Calculated properties

Crystal & Symmetry & System & Functional & Voronoi spin population of the atom [electrons] \\
\hline
diamond cubic Si & Fd-3m & S on Si's site next to interstitial O, charge +1, spin 1/2, about C1 symmetry, nucleus: Si with 4 Si at 2.35 to 2.36 Å, 3.64 Å from the atom with the most spin & r2SCAN on HSE06 geometries & 0.029 \\